{"formula": "CdMnSSe", "sg": "Cm", "xc": "SCAN", "theoretical E_g [eV]": 0.89}
{"formula": "Sr2PtSeO6", "sg": "C2/m, monoclinic", "xc": "HSE06@PBE", "theoretical E_g [eV]": 3.65}